First-principles data

(100) cubic InNi6CaN2 surface (space group Fm-3m), nonmagnetic calculation; r²SCAN; surface energy 1.1 J/m2